| compound | space group | case | measured | functional | calculated absorption onset offset E_onset − E_g [eV] | polarization anisotropy of the absorption onset [eV] | linear absorption coefficient at a wavelength of 589 nm [per μm] | photovoltaic efficiency limit for an absorber thickness of 500 nm [%] | real part of the complex refractive index at 589 nm | Δn at 589 nm |
|---|---|---|---|---|---|---|---|---|---|---|
| wurtzite magnesium sulphide | P63mc | gap: HSE06, wavelength: 589, thickness: 500 | MgS (Fm-3m): refractive index 2.271 (at 589 nm, 298 K) | an independent-particle absorption spectrum (r²SCAN, shifted to HSE06's gap) | 0.09 | 0.11 | 0.00 | 0.0 | 2.02 | 0.017 |